Computed values

vacant O site in amorphous InGaZnO4, 64 potential electron traps sampled, Fermi level at the conduction band bottom by HSE06 (remark: a learned potential made the glass; not checked against measurements) => proportion of sites with equilibrium charge state +2 64 %, proportion of sites with equilibrium charge state 0 36 %
an O vacancy holding two H in amorphous In-Zn oxide (In:Zn = 5:1), 7 sampled sites that can trap electrons, Fermi level at the conduction band minimum by HSE06 (remark: a learned potential made the glass; not checked against measurements) => proportion of sites with equilibrium charge state +2 100 %